{"formula": "clean β-Ga₂O₃(010)", "case": "ordered monolayer of the alcohol C4H10O (R-OH → RO* + H*, R = butyl, H* on a surface anion), grafting density 2.91 molecules/nm², 2 per simulation cell", "xc": "r2SCAN+rVV10 on rev-vdW-DF2 geometries", "remark": "not checked against measurements; the uncoated surface has a lower, rebuilt form", "energy change per molecule on reaction of the gas with the uncoated surface (negative if energy is released) [eV]": -2.48}
{"formula": "initially bare Cu(111), then modified (added N: 18.2 per nm²)", "case": "recoil ejection of N from the surface, kick along the outward normal to the N atom, which has 4 N-Cu bonds to the surface and is outermost, 0.66 nm² cell at 0 K, one trajectory after a recoil of 6.513 eV", "xc": "r2SCAN molecular dynamics", "outward normal displacement of N at t = 5.82 fs [Å]": 0.54, "outward normal displacement of N at t = 12.54 fs [Å]": 1.07, "outward normal displacement of N at t = 19.73 fs [Å]": 1.50, "outward normal displacement of N at t = 31.34 fs [Å]": 2.02, "outward normal displacement of N at t = 45.14 fs [Å]": 2.53, "outward normal displacement of N at t = 60.3 fs [Å]": 3.03}
{"formula": "the reaction Mo((CH3)3CN)2Cl2* + H* → Mo((CH3)3CN)2Cl* + HCl* on Mo(110) precovered with 11.4 H per nm²", "case": "1.75 nm² cell", "xc": "harmonic transition-state theory on optB88-vdW//rev-vdW-DF2", "remark": "the same calculation in rev-vdW-DF2 missed its lab check on clean surfaces' barriers; only an estimate, as no saddle converged; may be too fast, as any rise to the separated fragments isn't counted", "log10 of the forward rate coefficient in s⁻¹ per surface site at 200 °C, for unit coverages of the reactants": -14.4, "log10 of the forward rate coefficient in s⁻¹ per surface site at 300 °C, for unit coverages of the reactants": -9.3, "log10 of the forward rate coefficient in s⁻¹ per surface site at 400 °C, for unit coverages of the reactants": -5.7}
{"formula": "β-Si₃N₄", "case": "Si_N–Ti_Si center, charge +3, spin 1, on the N site with 3 Si at a mean 1.74 Å, about Cs symmetry, nucleus: Si with 4 N at 1.70 to 1.76 Å, 2.8 Å from the atom with the most spin", "xc": "r2SCAN on HSE06 geometries", "remark": "the isotropic part lacks core polarization", "isotropic ²⁹Si hyperfine parameter A_iso [MHz]": -0.87, "b(²⁹Si) (A∥ = a + 2b) [MHz]": -0.57}
{"formula": "the gas-phase dissociative ionization e⁻ + TeMePh → TePh + CH3⁺ + 2 e⁻", "xc": "ωB97M-V//ωB97X-D3(BJ)", "remark": "not checked against measurements", "thermochemical threshold at 0 K [eV]": 11.86}
{"formula": "amorphous In-Ga-Zn-O (In:Ga:Zn = 3:2:1)", "case": "O atom (bonded to 1 In and 2 Ga at 1.78 to 2.09 Å), no defects, quench #8", "xc": "DFT (r2SCAN)", "remark": "such values missed their lab check; a learned potential made the glass", "¹⁷O C_Q [MHz]": 5.03, "quadrupolar asymmetry parameter η_Q": 0.63}
{"formula": "Ti₅Si₃", "sg": "P6₃/mcm, hexagonal", "case": "Ga_Si center", "xc": "DFT (r2SCAN)", "remark": "not checked against measurements", "Ga impurity formation energy, referenced to bulk Ga and bulk Si [eV]": 0.82}
{"formula": "single Hf adatom at an A step (with a square microfacet) of Ru(0001)", "xc": "DFT (PBEsol)", "total-energy difference, adatom at the base of the step minus adatom on the terrace [eV]": -1.249}
{"formula": "amorphous In-Ga-Zn oxide (In:Ga:Zn = 2:1:3)", "case": "In atom (bonded to 5 O; to 6 O without the defect; 2.16 Å from the defect) at an O vacancy (charge +2; the missing O was bonded to 3 In and 1 Zn; nearest metals Zn at 2.1 Å, In at 2.2 Å, In at 2.4 Å, In at 2.6 Å and In at 3.5 Å)", "xc": "HSE06 on r2SCAN geometries", "remark": "such values missed their lab check, which had only other elements; a learned potential made the glass; includes a lasting rearrangement of the glass", "¹¹⁵In C_Q [MHz]": 263}
{"formula": "zinc-blende GaAs", "case": "Cu_Ga–O_As center, charge -1, atom: Cu with 3 As at 2.30 Å, part of the defect", "xc": "DFT (r2SCAN)", "ground-state Bader charge of Cu [e]": 0.18}
{"formula": "near-interfacial nitrogen vacancy in the Al₂O₃/GaN(0001) system", "case": "interface 1 (Al₂O₃ on Ga-polar GaN(0001)), 4.1 Å into the GaN", "xc": "HISS", "remark": "one site in one model; shallow levels aren't counted", "equilibrium trap charge state with the Fermi level at E_v of GaN [e]": 3, "stable charge state at the CBM of GaN [e]": -1}
{"formula": "4H-SiC", "sg": "P63mc", "case": "Ga on Si's site next to vanadium (V, which isn't a vacancy) on Si's site, on the hexagonal site of Si and the quasi-cubic site of Si, net spin 1 μB at charge -1 and 2 μB at charge -2", "xc": "HISS", "remark": "the pair isn't bound at some charges; this method missed its lab check", "trap level E_t − E_v (-1/-2) [eV]": 2.61, "trap depth E_c − E_t (-1/-2) [eV]": 1.07}
{"formula": "WC", "sg": "P-6m2, hexagonal", "case": "Arᵢ center, ground-state site, kick-out geometry with Ar on the C site, Ar neighbors: 6 W and 9 C, matrix C shifted off-lattice", "xc": "DFT (r2SCAN)", "remark": "rough, from a coarse k-mesh", "defect relaxation volume [Å³]": 18.1}
{"formula": "N adatom on Ir(111) with a preadsorbed methylcyclopentadienyl coverage of 1.9 nm⁻²", "case": "supercell area of 1.61 nm²", "xc": "rev-vdW-DF2", "minimum adsorbate–surface N–Ir distance [Å]": 1.96}
{"formula": "wurtzite GaN", "sg": "P63mc", "case": "Mn on Ga's site next to Zn on Ga's site, charge -1, spin 2, about Cs symmetry, nucleus: Ga with 4 N at 1.92 to 1.96 Å, 3.16 Å from the atom with the most spin, mean of 2 alike", "xc": "hybrid DFT (HSE06)", "remark": "the isotropic part lacks core polarization", "Fermi contact term for ⁶⁹Ga [MHz]": 10.1, "⁶⁹Ga anisotropic hyperfine parameter b (A∥ = a + 2b) [MHz]": 0.73}
{"formula": "H₃O⁺-accompanied HF cleavage of the Si-N bond of SiF₂-NH in the SiF₂NH(SiH₂NH) ring (aq, silicon nitride cluster)", "case": "3 extra explicit H2O, [preassociated etchant] = 1 M, associative mechanism", "xc": "PBE0-D3(BJ)/SMD//B3LYP-D4", "remark": "this method missed its lab check", "G(reactant complex) − G(separated reactants) at 25 °C [kJ mol⁻¹]": 25.9, "Gibbs energy change from the separated reactants to the first intermediate (adduct) at 25 °C [kJ mol⁻¹]": -75.5, "relative free energy at 25 °C of the adduct formed as the second intermediate, with the sum of the isolated reactants set to zero [kJ mol⁻¹]": -73.9, "G(product complex) − G(separated reactants) at 25 °C [kJ mol⁻¹]": -132.4}